First-principles data

crystal	system	functional	r(Mo–I) of the scissile bond [Å]	Mo–I Mayer BO (bond cleaved in the reaction)	r(B–Cl) of the scissile bond [Å]	B–Cl Mayer BO (bond cleaved in the reaction)	Mo–Cl separation for the bond created by the reaction [Å]	Mayer bond index of the Mo-Cl bond that the reaction creates
saddle point for the gas-phase MoI4 + BCl3 → MoClI3 + BCl2I ligand-exchange reaction	triplet path, step 2 of 2	ωB97X-D3(BJ)	2.85	0.56	2.48	0.29	2.30	0.91